rhombohedral LaRhSi2 (No. 166) / AM05 / formation enthalpy -0.96 eV/atom
orthorhombic NbWAl (No. 74) / DFT-r2SCAN / electron-phonon interaction constant lambda 0.550 / electronic MFP λ_e (T = 300 K) 3.591 nm
tetragonal SrCo2In2 (No. 139) / r2SCAN+SOC / DOS within ~0.2 eV of E_F 0.743 states/eV per atom
cubic Li2PdIn (No. 216) / PET-OMAD-S (machine-learned potential) / Hill shear modulus 18.63 GPa / modulus of elasticity (Hill average) 51.03 GPa / stiffness matrix element C11 73.51 GPa / stiffness matrix element C12 60.85 GPa / stiffness matrix element C44 36.91 GPa / Voigt-Reuss-Hill Poisson ratio ν_VRH 0.369
orthorhombic GeSi5 (No. 44), pressurized to 4 GPa / DFT-HSE06 / calculated E_gap 1.06 eV
monoclinic Al3Ga5P3As4Sb (No. 6) / PET-OMat-S+D3(BJ) (machine-learned potential) / longitudinal wave velocity of the polycrystalline aggregate 5.315 km/s / v_t (polycrystal) 3.019 km/s / θ_D from the mean sound velocity 353.8 K
tetragonal Ta2WRu2 (No. 107), constrained to the Ta2WMo2 lattice / r2SCAN+SOC / DOS within ~0.2 eV of E_F 1.196 states/eV per atom
monoclinic TiMo2CN2 (No. 8) / TM / DOS within ~0.2 eV of E_F 0.173 states/eV per atom
orthorhombic MnReGa2Si2 (No. 74) / HISS / calculated E_gap 2.05 eV
orthorhombic Ta2NbTiN4 (No. 25), constrained to the Ta2NbVN4 lattice / DFT-HSE06 / DOS within ~0.2 eV of E_F 0.355 states/eV per atom
Pt3Pd3Ag3AlIn2 (Cmm2) / PET-OMat-S (machine-learned potential) / Hill shear modulus 41.72 GPa / modulus of elasticity (Hill average) 113.1 GPa / Voigt-Reuss-Hill Poisson ratio ν_VRH 0.356 / longitudinal wave velocity of the polycrystalline aggregate 3.894 km/s / v_t (polycrystal) 1.843 km/s / θ_D from the mean sound velocity 241.4 K
monoclinic Na5InO4 (No. 12) / DFT-r2SCAN / static dielectric constant κ 6.0
hexagonal ordered WSe1.5Te0.5 (No. 187) / SCAN+rVV10 / harmonic mean of the directional hole effective masses 0.579 m_0
monoclinic SrSF6 (No. 5) / WC / calculated E_gap 4.43 eV
La3CoAl3Si2 (P-62m) / DFT-r2SCAN / ρ_ph(300 K) in the ab plane 77.41 μΩ-cm / c-axis resistivity due to electron-phonon scattering at 300 K 50.89 μΩ-cm / electron-phonon interaction constant lambda 0.308 / electronic MFP λ_e (T = 300 K) 5.493 nm
monoclinic Ti2TaMo3 (No. 10) / SevenNet-0 (machine-learned potential) / volume per atom 16.4 A^3/atom
tetragonal FrSr2F5 (No. 139) / r2SCAN+SOC / calculated direct gap E_g,dir 6.352 eV
monoclinic SnPb3O8 (No. 6) / DFT-r2SCAN / avg. distance from Pb to its 7 NNs 2.242 Å / avg. distance from Sn to its 7 NNs 2.167 Å
trigonal Cu2HfP2 (No. 164), pressurized to 8 GPa / DFT-r2SCAN / DOS within ~0.2 eV of E_F 0.106 states/eV per atom
tetragonal CsKNa2Se2 (No. 99) / DFT-PBEsol (remark: without LO-TO splitting) / highest phonon wavenumber at q = 0 (without LO–TO splitting) 195 1/cm
rhombohedral Mg2Hg5Te7 (No. 160) / DFT-HSE06 / m_e* 0.04 m_0
cubic BaSrNb2O6 (No. 225), pressurized to 5 GPa / PET-OMat-S (machine-learned potential) / lowest Γ-point phonon frequency excluding acoustic modes (imaginary reported as negative) 51.18 1/cm
KRbMg2Ag2Te4 (C222) / DD-RSH-CAM / calculated E_gap 2.78 eV
orthorhombic Nb3CuAu2Zn6 (No. 65), -3.6% uniaxial deformation along [010] / DFT-HSE06 / lowest Γ-point phonon frequency excluding acoustic modes (imaginary reported as negative) 45.49 1/cm